Relaxed structures from a DFT study of interstitial Al at the Si core of the 90° Shockley partial in SiC (F-43m)

They can include metastable forms and reference structures, such as a clean host or a free molecule. Learned potentials proposed many of the starting structures, and made any amorphous part.

The defect in the dipole's cell (AlC288Si288, charge +3), relaxed in r2SCAN:
577
Lattice="15.0888 -15.1411 0.0158 16.9147 15.1411 -0.0209 0 0 12.3218" pbc="T T T"
C 8.44 -7.875 0.016
C 15.651 -5.367 0.004
C 20.927 -5.381 0.004
Si 22.7 -4.784 0.02
C 22.754 -2.901 0.022
C 27.837 -2.92 0.005
Si 2.835 -2.202 0.001
C 2.598 -0.311 0.023
C 14.31 -0.316 -0.001
Si 10.998 0.475 0.039
C 16.283 2.213 -0.005
C 27.263 2.157 0.003
C 11.031 2.3 0.005
Si 29.037 2.825 -0.009
Si 12.826 2.889 -0.005
C 12.849 4.744 0.005
C 18.152 4.733 -0.001
C 23.548 4.685 0.027
Si 25.349 5.328 0.003
Si 14.625 5.373 0
Si 19.951 5.354 0.003
C 9.335 7.243 -0.006
C 14.624 7.245 0.004
C 19.959 7.251 0
Si 11.099 7.855 0.016
Si 16.391 7.883 -0.003
Si 21.746 7.882 0.004
C 11.076 9.712 0.045
C 16.348 9.767 -0.007
C 21.715 9.788 -0.006
Si 12.821 10.354 0.003
Si 18.109 10.403 -0.011
Si 23.547 2.756 0.063
Si 24.523 -2.324 0.168
C 25.055 -0.501 0.604
Si 8.575 0.658 1.152
C 26.586 -0.495 1.314
C 9.228 -2.725 1.385
C 8.431 2.404 1.445
C 13.045 -12.937 1.544
Si 14.804 -12.3 1.547
C 14.734 -10.41 1.546
C 20.024 -10.369 1.528
Si 16.499 -9.776 1.545
C 11.129 -7.883 1.546
C 16.49 -7.888 1.544
C 21.771 -7.878 1.536
Si 12.934 -7.275 1.548
Si 18.261 -7.253 1.542
Si 23.541 -7.288 1.548
C 12.977 -5.36 1.55
C 18.295 -5.371 1.543
C 7.533 -5.284 1.547
Si 20.072 -4.753 1.544
Si 9.351 -4.688 1.504
Si 14.791 -4.748 1.547
C 20.156 -2.869 1.539
C 3.772 -2.821 1.541
Si 16.74 -2.201 1.54
Si 9.937 -1.096 1.543
C 22.175 -0.381 1.488
C 16.951 -0.316 1.526
Si 18.786 0.315 1.497
Si 30.161 0.309 1.508
C 3.249 2.227 1.529
C 13.646 2.219 1.542
C 18.965 2.201 1.527
Si 26.266 2.725 1.55
Si 20.804 2.806 1.532
Si 4.963 2.908 1.513
Si 15.45 2.859 1.539
Si 10.203 2.977 1.531
C 15.49 4.734 1.541
C 20.845 4.709 1.541
C 26.241 4.669 1.537
C 10.215 4.801 1.533
Si 6.681 5.415 1.504
Si 11.989 5.39 1.544
Si 17.277 5.369 1.539
C 17.28 7.254 1.539
C 22.661 7.253 1.548
Si 13.743 7.874 1.546
Si 19.06 7.885 1.538
C 13.704 9.746 1.546
C 19.02 9.779 1.532
Si 15.451 10.393 1.534
Si 20.791 10.419 1.532
C 15.356 12.276 1.521
Si 17.089 12.926 1.519
C 16.875 14.818 1.514
Si 11.127 -9.811 1.55
Si 7.536 -7.237 1.558
C 23.539 -5.446 1.557
Si 25.288 -4.837 1.623
C 14.905 -2.837 1.55
Si 21.932 -2.271 1.552
Si 26.961 -2.33 1.553
Si 5.531 -2.162 1.564
Si 11.93 -2.231 1.559
C 5.312 -0.264 1.596
C 11.762 -0.334 1.607
Si 3.444 0.344 1.558
Si 13.601 0.359 1.562
Si 22.653 5.326 1.566
C 11.983 7.241 1.554
C 25.26 -2.996 1.713
C 24.384 2.108 1.655
Si 23.924 0.232 1.868
C 9.142 -0.17 2.848
C 29.269 -0.338 3.008
Si 21.352 0.271 3.018
Si 27.395 0.263 2.961
Si 7.551 2.978 3.033
C 7.572 4.811 3.041
C 15.706 -12.93 3.085
Si 17.449 -12.287 3.089
C 12.046 -10.423 3.087
C 17.389 -10.405 3.084
Si 13.83 -9.792 3.086
Si 19.139 -9.76 3.079
C 8.439 -7.877 3.094
C 13.824 -7.892 3.087
C 19.129 -7.89 3.08
Si 15.61 -7.266 3.085
Si 20.89 -7.27 3.079
Si 10.232 -7.238 3.083
C 15.652 -5.37 3.086
C 20.903 -5.416 3.084
C 10.26 -5.276 3.071
Si 12.104 -4.757 3.105
Si 22.67 -4.844 3.091
Si 6.591 -4.666 3.1
Si 17.443 -4.74 3.084
C 22.678 -3.02 3.088
C 27.84 -2.906 3.1
C 17.55 -2.849 3.083
C 6.458 -2.733 3.1
Si 2.832 -2.205 3.088
Si 14.143 -2.195 3.138
Si 19.345 -2.222 3.078
C 2.608 -0.311 3.084
C 14.312 -0.309 3.119
C 19.555 -0.335 3.056
Si 0.804 0.32 3.067
Si 16.145 0.334 3.09
C 16.29 2.213 3.078
C 21.661 2.158 3.095
C 27.238 2.163 3.063
C 5.821 2.338 3.062
C 11.04 2.291 3.061
Si 18.1 2.845 3.073
Si 29.025 2.815 3.058
Si 12.822 2.89 3.088
C 12.851 4.747 3.083
C 18.156 4.732 3.077
C 23.545 4.683 3.127
Si 25.349 5.325 3.085
Si 9.335 5.411 3.075
Si 14.626 5.374 3.083
Si 19.955 5.354 3.081
C 14.624 7.245 3.084
C 9.334 7.253 3.079
C 19.964 7.255 3.078
Si 11.103 7.851 3.101
Si 16.391 7.883 3.08
Si 21.753 7.89 3.085
C 11.085 9.697 3.127
C 16.347 9.766 3.075
C 21.726 9.804 3.074
Si 12.82 10.358 3.093
Si 18.106 10.401 3.072
C 18.002 12.29 3.062
Si 14.454 12.914 3.053
C 12.266 -2.847 3.183
Al 8.358 -2.224 3.159
Si 5.985 0.483 3.199
Si 10.93 0.477 3.188
Si 23.536 2.757 3.184
Si 24.359 -2.348 3.265
C 23.846 -0.514 3.729
Si 8.086 0.501 4.27
C 22.31 -0.502 4.404
C 26.73 -0.382 4.545
C 8.443 2.306 4.532
C 13.03 -12.94 4.619
Si 14.798 -12.306 4.624
C 14.73 -10.414 4.626
C 20.024 -10.368 4.624
Si 11.144 -9.787 4.627
Si 16.497 -9.779 4.624
C 11.137 -7.871 4.622
C 16.487 -7.891 4.625
C 21.773 -7.879 4.619
Si 12.938 -7.268 4.631
Si 18.257 -7.258 4.621
Si 23.542 -7.28 4.637
Si 7.536 -7.235 4.637
C 12.982 -5.369 4.635
C 18.29 -5.378 4.623
C 23.541 -5.43 4.643
C 7.54 -5.297 4.629
Si 20.065 -4.767 4.622
Si 9.363 -4.667 4.644
Si 14.792 -4.749 4.633
C 20.143 -2.894 4.621
C 3.756 -2.841 4.636
Si 21.915 -2.329 4.611
Si 26.955 -2.273 4.63
Si 5.504 -2.171 4.638
Si 16.741 -2.207 4.634
C 16.951 -0.321 4.625
Si 3.399 0.333 4.64
Si 18.762 0.318 4.604
Si 30.14 0.306 4.567
C 3.246 2.226 4.615
C 13.642 2.223 4.623
C 18.952 2.205 4.617
Si 20.782 2.82 4.621
Si 26.336 2.804 4.635
Si 4.963 2.908 4.616
Si 10.191 2.926 4.618
Si 15.438 2.854 4.622
C 15.491 4.734 4.621
C 20.838 4.719 4.626
C 26.275 4.712 4.62
C 10.211 4.773 4.608
Si 22.646 5.338 4.648
Si 6.686 5.409 4.595
Si 11.984 5.38 4.629
Si 17.276 5.366 4.619
C 11.981 7.236 4.637
C 17.281 7.252 4.619
C 22.658 7.258 4.628
Si 13.743 7.87 4.627
Si 19.06 7.88 4.619
C 13.707 9.739 4.626
C 19.017 9.772 4.613
Si 15.451 10.395 4.614
Si 20.787 10.41 4.616
C 15.355 12.283 4.6
Si 17.09 12.928 4.601
C 16.877 14.821 4.58
Si 25.298 -4.826 4.682
C 25.275 -2.977 4.737
C 14.931 -2.853 4.656
C 9.437 -2.755 4.687
Si 11.284 -2.167 4.689
C 5.155 -0.29 4.671
C 11.579 -0.271 4.708
Si 13.467 0.351 4.665
C 24.555 2.142 4.739
Si 24.987 0.258 4.952
C 7.828 -0.296 5.959
Si 21.525 0.26 6.047
Si 8.321 -2.161 6.117
C 19.643 -0.339 6.102
C 29.352 -0.342 6.123
Si 27.561 0.262 6.079
C 21.692 2.158 6.137
C 5.869 2.251 6.135
Si 7.576 2.934 6.099
C 7.575 4.785 6.12
Si 9.336 5.395 6.15
C 18.006 12.294 6.148
Si 14.459 12.905 6.141
C 15.7 -12.93 6.166
Si 17.445 -12.287 6.166
C 12.049 -10.416 6.169
C 17.389 -10.401 6.163
Si 13.832 -9.788 6.169
Si 19.138 -9.744 6.157
C 8.439 -7.881 6.176
C 13.824 -7.891 6.17
C 19.135 -7.873 6.16
Si 10.237 -7.252 6.169
Si 15.609 -7.266 6.167
Si 20.902 -7.252 6.159
C 15.652 -5.372 6.17
C 20.927 -5.382 6.165
C 10.274 -5.34 6.159
Si 22.7 -4.786 6.182
Si 6.586 -4.701 6.171
Si 12.091 -4.73 6.17
Si 17.443 -4.74 6.166
C 22.755 -2.903 6.183
C 27.837 -2.919 6.166
C 6.513 -2.806 6.163
C 12.21 -2.827 6.171
C 17.558 -2.85 6.169
Si 2.84 -2.202 6.175
Si 14.051 -2.204 6.177
Si 19.356 -2.221 6.155
C 2.604 -0.312 6.185
C 14.303 -0.319 6.168
Si 0.794 0.319 6.159
Si 16.112 0.326 6.156
Si 6.031 0.358 6.17
C 16.281 2.21 6.16
C 27.262 2.157 6.164
C 11.072 2.345 6.155
Si 18.089 2.845 6.156
Si 23.546 2.756 6.225
Si 29.036 2.826 6.152
Si 12.828 2.906 6.166
C 18.152 4.732 6.161
C 23.547 4.682 6.188
C 12.864 4.763 6.166
Si 25.348 5.327 6.164
Si 14.63 5.381 6.164
Si 19.95 5.354 6.165
C 9.335 7.241 6.157
C 14.629 7.252 6.166
C 19.96 7.251 6.161
Si 11.099 7.855 6.18
Si 16.394 7.887 6.16
Si 21.748 7.884 6.166
C 11.075 9.712 6.207
C 16.351 9.771 6.156
C 21.72 9.788 6.155
Si 12.82 10.355 6.165
Si 18.111 10.405 6.153
Si 24.524 -2.324 6.329
Si 10.913 0.507 6.32
C 25.055 -0.501 6.765
Si 8.805 0.508 7.327
C 26.586 -0.495 7.475
C 9.41 -2.736 7.627
C 22.176 -0.382 7.649
C 8.443 2.318 7.62
C 13.044 -12.937 7.704
Si 14.804 -12.301 7.707
C 14.734 -10.412 7.707
C 20.024 -10.369 7.684
Si 11.127 -9.811 7.712
Si 16.499 -9.777 7.704
C 11.129 -7.891 7.71
C 16.491 -7.891 7.704
C 21.771 -7.883 7.694
Si 12.929 -7.267 7.709
Si 18.261 -7.255 7.701
Si 23.541 -7.291 7.71
Si 7.538 -7.236 7.718
C 12.971 -5.359 7.71
C 18.297 -5.374 7.703
C 23.539 -5.448 7.719
C 7.544 -5.297 7.707
Si 20.072 -4.753 7.704
Si 9.361 -4.673 7.673
Si 14.78 -4.741 7.708
C 20.161 -2.871 7.699
C 3.81 -2.815 7.713
C 14.893 -2.844 7.71
Si 21.934 -2.272 7.713
Si 26.96 -2.33 7.714
Si 5.591 -2.151 7.721
Si 11.339 -2.163 7.692
Si 16.717 -2.207 7.701
C 16.947 -0.321 7.686
Si 3.457 0.343 7.715
Si 13.511 0.33 7.72
Si 18.777 0.313 7.657
Si 30.161 0.309 7.668
C 3.251 2.227 7.687
C 13.647 2.216 7.703
C 18.963 2.199 7.689
Si 26.265 2.724 7.711
Si 20.801 2.805 7.693
Si 4.966 2.906 7.667
Si 15.431 2.853 7.701
Si 10.193 2.953 7.685
C 15.492 4.734 7.702
C 20.845 4.709 7.702
C 26.24 4.666 7.698
C 10.215 4.793 7.699
Si 22.652 5.327 7.727
Si 6.686 5.407 7.66
Si 11.986 5.385 7.704
Si 17.275 5.369 7.7
C 11.983 7.24 7.716
C 17.284 7.257 7.7
C 22.663 7.253 7.709
Si 13.742 7.874 7.707
Si 19.065 7.889 7.699
C 13.704 9.746 7.708
C 19.03 9.785 7.695
Si 15.451 10.393 7.696
Si 20.806 10.427 7.693
C 15.355 12.277 7.683
Si 17.087 12.927 7.682
C 16.874 14.818 7.673
Si 25.288 -4.838 7.785
C 5.327 -0.262 7.762
C 11.764 -0.307 7.75
C 24.384 2.107 7.816
C 25.26 -2.997 7.874
Si 23.924 0.232 8.029
C 9.087 -0.274 9.058
Si 27.395 0.263 9.121
C 15.705 -12.929 9.245
Si 17.449 -12.287 9.245
C 12.046 -10.424 9.249
C 17.389 -10.405 9.243
Si 13.83 -9.792 9.245
Si 19.139 -9.759 9.234
C 13.825 -7.895 9.244
C 19.129 -7.89 9.24
Si 15.61 -7.267 9.243
Si 20.89 -7.269 9.235
Si 10.232 -7.241 9.244
C 15.654 -5.375 9.241
C 20.903 -5.416 9.243
C 10.256 -5.304 9.236
Si 12.083 -4.723 9.244
Si 17.443 -4.742 9.241
Si 6.639 -4.644 9.249
C 22.679 -3.02 9.249
C 17.555 -2.853 9.234
C 6.633 -2.665 9.249
Si 2.839 -2.202 9.239
Si 14.044 -2.2 9.243
Si 19.345 -2.224 9.234
Si 8.584 -2.105 9.17
C 2.605 -0.31 9.236
C 19.555 -0.336 9.215
C 29.269 -0.338 9.168
Si 0.802 0.32 9.224
Si 10.861 0.348 9.231
Si 16.127 0.325 9.24
Si 21.351 0.27 9.178
C 11.01 2.23 9.222
C 16.286 2.209 9.238
C 27.238 2.163 9.224
C 5.81 2.353 9.219
Si 18.095 2.843 9.232
Si 29.025 2.814 9.219
Si 12.789 2.859 9.232
Si 7.556 2.963 9.156
C 12.841 4.73 9.243
C 18.156 4.734 9.238
C 7.571 4.807 9.196
Si 25.349 5.324 9.245
Si 9.334 5.403 9.23
Si 14.617 5.365 9.24
Si 19.956 5.358 9.242
C 9.333 7.249 9.243
C 14.622 7.24 9.244
C 19.971 7.263 9.239
Si 16.389 7.881 9.239
Si 21.765 7.902 9.243
C 16.348 9.766 9.235
C 21.753 9.83 9.234
Si 18.109 10.403 9.231
C 18.006 12.292 9.22
Si 14.452 12.914 9.214
C 8.438 -7.883 9.256
Si 22.67 -4.844 9.251
C 27.839 -2.907 9.262
C 12.173 -2.818 9.259
C 14.314 -0.316 9.264
C 21.661 2.157 9.256
Si 23.535 2.756 9.345
C 23.544 4.682 9.288
Si 11.102 7.848 9.261
C 11.085 9.695 9.289
Si 12.819 10.357 9.254
Si 24.359 -2.348 9.426
Si 5.98 0.505 9.356
C 23.846 -0.514 9.89
Si 8.078 0.538 10.377
C 22.31 -0.502 10.564
C 26.73 -0.382 10.707
Si 30.14 0.306 10.727
C 8.418 2.335 10.697
Si 10.169 2.905 10.737
Si 6.682 5.418 10.74
C 16.876 14.821 10.739
C 13.031 -12.941 10.78
Si 14.798 -12.305 10.784
C 14.73 -10.414 10.787
C 20.021 -10.361 10.784
Si 11.145 -9.788 10.789
Si 16.497 -9.779 10.784
C 11.138 -7.872 10.785
C 16.488 -7.891 10.785
C 21.771 -7.873 10.776
Si 12.939 -7.268 10.781
Si 18.258 -7.258 10.781
Si 23.541 -7.278 10.795
Si 7.537 -7.238 10.795
C 12.982 -5.367 10.775
C 18.29 -5.379 10.783
C 23.541 -5.429 10.804
C 7.542 -5.297 10.793
Si 20.065 -4.767 10.781
Si 25.297 -4.825 10.843
Si 9.353 -4.673 10.776
Si 14.793 -4.749 10.777
C 14.931 -2.853 10.758
C 20.143 -2.894 10.78
C 3.773 -2.836 10.774
C 9.388 -2.725 10.772
Si 21.915 -2.328 10.771
Si 26.955 -2.273 10.791
Si 11.3 -2.173 10.79
Si 16.741 -2.207 10.769
Si 5.52 -2.148 10.761
C 5.132 -0.283 10.816
C 11.609 -0.295 10.823
C 16.952 -0.321 10.777
Si 3.383 0.336 10.793
Si 13.482 0.344 10.785
Si 18.762 0.318 10.761
C 3.24 2.228 10.775
C 13.631 2.215 10.781
C 18.953 2.205 10.776
Si 20.783 2.821 10.78
Si 26.336 2.804 10.796
Si 4.953 2.918 10.766
Si 15.433 2.852 10.774
C 15.487 4.731 10.781
C 20.838 4.72 10.786
C 26.276 4.712 10.781
C 10.21 4.757 10.772
Si 22.646 5.339 10.808
Si 11.978 5.37 10.781
Si 17.275 5.365 10.778
C 11.98 7.228 10.798
C 17.281 7.251 10.779
C 22.66 7.26 10.79
Si 13.741 7.865 10.785
Si 19.061 7.883 10.778
C 13.706 9.736 10.787
C 19.023 9.776 10.771
Si 15.45 10.393 10.773
Si 20.795 10.415 10.769
C 15.354 12.281 10.759
Si 17.089 12.928 10.756
C 25.275 -2.976 10.899
C 24.555 2.142 10.9
Si 24.988 0.258 11.113
Si 8.194 -2.142 12.146
C 7.773 -0.248 12.102
Si 21.526 0.261 12.207
Si 27.561 0.261 12.24
Si 7.546 2.985 12.219
C 15.699 -12.93 12.328
Si 17.442 -12.286 12.328
C 12.05 -10.415 12.331
C 17.389 -10.4 12.326
Si 13.833 -9.788 12.329
Si 19.137 -9.742 12.319
C 13.824 -7.888 12.327
C 19.134 -7.871 12.322
Si 10.239 -7.25 12.325
Si 15.61 -7.264 12.326
Si 20.901 -7.25 12.319
C 10.276 -5.308 12.312
Si 12.114 -4.766 12.313
Si 6.575 -4.705 12.323
Si 17.444 -4.739 12.323
C 12.294 -2.858 12.262
C 6.456 -2.804 12.305
C 17.553 -2.846 12.32
Si 14.148 -2.204 12.283
Si 19.356 -2.22 12.312
C 19.644 -0.338 12.262
C 29.353 -0.342 12.284
Si 0.789 0.319 12.32
Si 16.134 0.333 12.308
Si 5.973 0.375 12.31
C 21.693 2.159 12.297
C 5.856 2.265 12.296
Si 18.094 2.847 12.314
C 7.564 4.815 12.278
Si 9.334 5.4 12.301
C 18.004 12.293 12.299
Si 14.459 12.905 12.301
